* interstitial O in amorphous InGaZnO4 (cooled at 3 K/ps), at a site where it rests at charge 0 as a peroxide ion, with O bonded to Ga at 1.98 Å, In at 2.39 Å, In at 2.48 Å, and O bonded to Zn at 2.09 Å, Zn at 2.12 Å, Ga at 2.13 Å, Fermi level at the conduction band minimum, against ½O2: HSE06 (relaxed in HSE06) (remark: a learned potential made the glass; not checked against measurements, and a related check on crystals missed; one site in one model; includes a lasting rearrangement of the glass) charged-state formation energy (q = -2) -0.71 eV
* self-trapped holes (peroxide, charge state +2) in amorphous Ga-Zn-O (Ga:Zn = 1:5), on atoms within a few Å of an O site at the top of the valence band, originally bonded to Zn at 1.91 Å, Zn at 1.92 Å, Zn at 2.06 Å, Zn at 2.08 Å, Fermi level at the conduction band minimum, against the perfect film: HSE06 (remark: a learned potential made the glass; not checked against measurements, and a related check on crystals missed; one site in one model) charged-state formation energy (q = +2) 4.25 eV
* Ni(NO) adsorbed on Ni-terminated δ-Ni2Si(100) (axes b < a < c): RPBE//rev-vdW-DF2 (remark: the same calculation in rev-vdW-DF2 missed its lab check) E_f (vs. Ni(s), NH3(g), H2O(g), H2(g)) 2.17 eV
* molecule of O2 occupying an interstice in an amorphous oxide of In and Zn in the atomic ratio 1:3, at a site beside a void where it rests at charge -1 as a superoxide ion, with O bonded to Zn at 2.15 Å, Zn at 2.31 Å, and O bonded to Zn at 2.06 Å, Zn at 2.21 Å, Fermi level at the conduction band minimum, against O2 gas: HISS (remark: a learned potential made the glass; not checked against measurements, and a related check on crystals missed; without dispersion; one site in one model) charged-state formation energy (q = -1) 0.11 eV, charged-state formation energy (q = -2) -0.56 eV
* N on O's site in amorphous In-Ga-Zn oxide (In:Ga:Zn = 3:1:1), at an O site originally bonded to Zn at 1.91 Å, Zn at 1.94 Å, In at 2.10 Å, Fermi level at the conduction band minimum, against ½N2 and ½O2: HISS (remark: a learned potential made the glass; not checked against measurements, and a related check on crystals missed; one site in one model; may include the glass's own relaxation; includes a lasting rearrangement of the glass) charged-state formation energy (q = +1) 6.26 eV
* Si-terminated C49-TiSi2(021) slab (cell edges a < c < b) with adsorbed SiF: RPBE//rev-vdW-DF2 (remark: the same calculation in rev-vdW-DF2 missed its lab check) E_form (ref. HF(g), SiH4(g), H2(g)) -1.37 eV
* interstitial H near the interface of Si3N4 on the polar faces of Al0.25Ga0.75N, 1.4 Å into the amorphous Si3N4 from interface 1, the metal face, (0001), of Al0.25Ga0.75N against Si3N4, bonded to 1 N at charge +1, bonded to 1 Si at charge -1, Fermi level at the VBM of Al0.25Ga0.75N, against H2 molecules: r2SCAN (remark: one site in one model; the defect moves or rebonds away from this site; not checked against measurements) ΔHf (q = -1) 2.63 eV
* Al(hfac) adsorbed on Rh(211), hfac: hexafluoroacetylacetonate: RPBE//rev-vdW-DF2 (remark: the same calculation in rev-vdW-DF2 missed its lab check) formation energy relative to Al(s), H2O(g), CH4(g), HF(g) and H2(g) 8.28 eV
* atomic Si adsorbed on Si-terminated tetragonal MoSi2(112) precovered with 12.1 O per nm², 1.24 nm² cell: RPBE//rev-vdW-DF2 (remark: the same calculation in rev-vdW-DF2 missed its lab check on clean surfaces; the surface itself rearranges; the layer rearranges into a higher form than its reference, and a lower one may exist; the layer has a lower arrangement that the search missed; may include a further rebuilding of the surface) E_f (vs. SiH4(g), H2(g)) 1.24 eV, change in adsorption energy relative to the clean surface (positive = weaker binding) 1.23 eV
* SiH2I on Co/Si-terminated CoSi2(110): RPBE//rev-vdW-DF2 (remark: the same calculation in rev-vdW-DF2 missed its lab check) E_form (ref. SiH4(g), HI(g), H2(g)) -1.17 eV
* CH2CNHCH2 adsorbed on Co/Si-terminated CoSi(100): optB88-vdW//rev-vdW-DF2 (remark: the same calculation in rev-vdW-DF2 missed its lab check) E_form (ref. CH4(g), NH3(g), H2(g)) 3.07 eV
* CH3NC(CH2)NCH2/RhSi(011) (MnP-type, Si-terminated, axes b < a < c): r2SCAN+rVV10//rev-vdW-DF2 (remark: the same calculation in rev-vdW-DF2 missed its lab check) E_form (ref. CH4(g), NH3(g), H2(g)) 4.86 eV
* CH2CNHC(ads) on Ni(111): optB88-vdW//rev-vdW-DF2 (remark: the same calculation in rev-vdW-DF2 missed its lab check) E_form (ref. CH4(g), NH3(g), H2(g)) 4.32 eV
* fluorine incorporated in place of oxygen in an amorphous oxide of In, Ga and Zn in the atomic ratio 3:1:2, mean over 4 sites with 3 In around the defect's anion, Fermi level at the conduction band minimum, against ½F2 and ½O2: HSE06 (remark: a learned potential made the glass; not checked against measurements; some sites trap no further electrons) charged-state formation energy (q = +1) -1.06 eV
* CH3O adsorbed on Si-terminated t-WSi2(112): RPBE//rev-vdW-DF2 (remark: the same calculation in rev-vdW-DF2 missed its lab check) E_form (ref. CH4(g), H2O(g), H2(g)) 0.15 eV
* chlorine substituting for oxygen in amorphous indium zinc oxide with In:Zn = 5:1, mean over sites, Fermi level at the conduction band minimum, against ½Cl2 and ½O2: r2SCAN (remark: a learned potential made the glass; not checked against measurements; some sites trap no further electrons) charged-state formation energy (q = +1) 0.65 eV
* F on O's site in amorphous In-Ga oxide (In:Ga = 1:2), at an O site originally bonded to Ga at 1.84 Å, In at 2.11 Å, In at 2.19 Å, Fermi level at the conduction band minimum, against ½F2 and ½O2: HSE06 (relaxed in HSE06) (remark: a learned potential made the glass; not checked against measurements; one site in one model) charged-state formation energy (q = +1) -0.30 eV, charged-state formation energy (q = -1) 0.13 eV
* CH3CC adsorbed on Ru(10-11): rev-vdW-DF2 (remark: this method missed its lab check) E_f (vs. CH4(g), H2(g)) 1.81 eV
* N on O's site in amorphous In-Ga-Zn oxide (In:Ga:Zn = 1:2:1), at an O site originally bonded to Zn at 1.99 Å, In at 2.16 Å, Ga at 2.18 Å, In at 2.23 Å, Fermi level at the conduction band minimum, against ½N2 and ½O2: DD-PBE0 (remark: a learned potential made the glass; not checked against measurements, and a related check on crystals missed; one site in one model) charged-state formation energy (q = +1) 7.11 eV, charged-state formation energy (q = -1) 3.52 eV
* Rh(CH3CH(CH2)CH3)F adsorbed on Al/Rh-terminated RhAl(110): optB88-vdW//rev-vdW-DF2 (remark: the same calculation in rev-vdW-DF2 missed its lab check) E_f (vs. Rh(s), CH4(g), HF(g), H2(g)) 2.17 eV
* interstitial chlorine in amorphous indium gallium zinc oxide (In:Ga:Zn = 2:2:1), at a site where it rests at charge -1 as a chloride ion, with Cl bonded to In at 2.60 Å, In at 2.61 Å, In at 2.65 Å, In at 2.86 Å, Fermi level at the conduction band minimum, against ½Cl2: HISS (remark: a learned potential made the glass; not checked against measurements; one site in one model) charged-state formation energy (q = -1) -1.70 eV
* SiClN(CH3)2 adsorbed on the Si-terminated Mo3Si(110) surface: optB88-vdW//rev-vdW-DF2 (remark: the same calculation in rev-vdW-DF2 missed its lab check) formation energy relative to CH4(g), NH3(g), SiH4(g), HCl(g) and H2(g) -0.88 eV
* COH adsorbed on the Si-terminated NiSi2(111) surface: rev-vdW-DF2 (remark: this method missed its lab check) E_form (ref. CH4(g), H2O(g), H2(g)) 2.87 eV
* molecule of N2 occupying an interstice in an amorphous oxide of In and Zn in the atomic ratio 1:1, at a site beside a void where it rests at charge 0 as an N2 molecule, with N bonded to In at 2.41 Å, and N bonded to no metal, Fermi level at the conduction band minimum, against N2 gas: HSE06 (remark: a learned potential made the glass; not checked against measurements; without dispersion; one site in one model) charged-state formation energy (q = 0) 1.54 eV